First-principles data

(110) surface of molybdenum with a 2×1 superstructure of oxygen in threefold hollows at half-monolayer coverage, surface Mo atom (bonded to 2 O and 10 Mo, and to Cl of the adsorbate; 1.1 Å below the adsorbate-free surface's top heavy atom) beside reacted MoOCl4 (split into Cl3MoO (on Mo and O) and Cl (on Mo)), adsorbate coverage of 0.89 per nm² by r2SCAN ΔSCF on r2SCAN+rVV10 geometries (remark: its lab check passed, but had no case like this; other products may be lower) -> Mo 3d5/2 core-electron binding energy (CEBE) from E$_F$ on a scale anchored to one measured line 228.34 eV, ΔE$_B$(Mo 3d5/2) relative to the substrate line 0.44 eV, Mo 3d5/2 XPS shift due to initial-state effects, measured from the substrate's own peak 0.55 eV, Mo 3d5/2 core-level shift from the substrate line (final-state part only) -0.11 eV